First-principles data

Within PET-OMat-S (machine-learned potential), Sc2CoIn (space group P4/mmm) (-1.5% biaxial strain in the (100) plane, other dimensions held) is found to have a lowest zone-center optical phonon frequency (negative if imaginary) of 111.4 cm⁻¹.
cubic K2SiH6 (space group Fm-3m) was studied in HSE, where its theoretical band-gap energy equals 3.09 eV.
VIrRh2 (space group P4/mmm) was studied in r²SCAN, where its density equals 13.75 g/cm^3, its mean nearest-neighbour distance equals 2.666 angstrom, its average bond length from Ir to its 12 closest atoms equals 2.677 angstrom and its average bond length from Rh to its 12 closest atoms equals 2.677 angstrom.
ScAu2Sn (space group I4/mmm) was studied in PET-OMAD-S (machine-learned potential) (remark: doubtful), where its incompressibility equals 105 GPa.
RuRh2Pt (space group I4/mmm) was studied in AM05, where its average volume per atom equals 13.7 Å3/atom.
SrNbSbO6 (space group Cm) (on the lattice of BaNbSbO6) was studied in HSE, where its theoretical minimum direct band gap equals 4.611 eV.
Hg6SSe2Te3 (space group Pm) was studied in BEEF-vdW (remark: doubtful: it includes the strain energy of another functional's geometry), where its formation enthalpy equals -0.02 eV/atom.
AlNbPt2 (space group P4/mmm) was studied in HSE, where its formation enthalpy equals -0.97 eV/atom.
Within evGW@r2SCAN, Rb2SbF5 (space group Cmcm) is found to have a theoretical band-gap energy of 8.58 eV.
SnGeSSe (space group R3m) was studied in GGA-PBEsol (remark: doubtful: it relaxed to a cell whose proportions differ from the given one's by over 8%), where its lowest zone-center optical phonon frequency (negative if imaginary) equals 61.14 cm⁻¹.
Hf6N2O (space group P-31m) (on the lattice of Ti6N2O) was studied in GGA-PBEsol, where its DOS within ~0.2 eV of E_F equals 0.644 states/eV per atom.
MoNb2N3 (space group Cm) was studied in revTPSS (remark: doubtful: it includes the strain energy of another functional's geometry), where its formation enthalpy equals -0.96 eV/atom.
Sr2LuAgF8 (space group I4/mmm) was studied in MS0, where its average electron effective mass equals 0.59 m0.
Within HSE, Zr3InB4 (space group Pmmm) (remark: without LO-TO splitting) is found to have a highest-frequency Γ mode without LO–TO splitting of 792 cm⁻¹.
Within MACE-MPA-0 (machine-learned potential), Ga5AlSb6 (space group R3) is found to have a lowest zone-center optical phonon frequency (negative if imaginary) of 48.64 cm⁻¹.
Within vdW-DF-cx, Sn2CuIn (space group P4/mmm) is found to have a formation enthalpy of 0.21 eV/atom.
Within GGA-PBEsol, GaAl2AsBi2 (space group P3m1) is found to have a c44 of 20.05 GPa, a Poisson's ratio (Hill) of 0.284, a longitudinal sound velocity v_l (polycrystalline) of 3.706 km/s, an isotropic aggregate V_S of 2.036 km/s and a θ_D from the mean sound velocity of 220.6 K.
Within rVV10, In3Ga5Se5S3 (space group P3m1) (at 3 GPa) is found to have a theoretical band-gap energy of 0.39 eV.
Ge5SSe3Te (space group R3m) (at 3 GPa) was studied in HSEsol+SOC, where its average volume per atom equals 21.2 Å3/atom.
ordered Si0.5Ge0.25Sn0.25 (space group Cm) was studied in r²SCAN, where its formation enthalpy equals 0.41 eV/atom.
When unstrained CoFe (phase not stated) is measured, the band gap is 0 eV (metallic, no gap). Within HSE, B2 CoFe (-3% biaxial strain in the (111) plane, other dimensions held) is found to have a theoretical band-gap energy of 0.00 eV.
Within GGA-PBEsol, NbNi2Si2 (space group I4/mmm) (on the lattice of ZrNi2Si2) (remark: without LO-TO splitting) is found to have a highest-frequency Γ mode without LO–TO splitting of 514 cm⁻¹.
Within HSE, ScMn2Si2 (space group I4/mmm) (remark: doubtful) is found to have an average volume per atom of 16.7 Å3/atom.
Mg5ZnS2Te4 (space group P3m1) (+2.4% biaxial strain in the (0001) plane) was studied in PET-MAD-S 1.6 (machine-learned potential), where its average volume per atom equals 29.8 Å3/atom.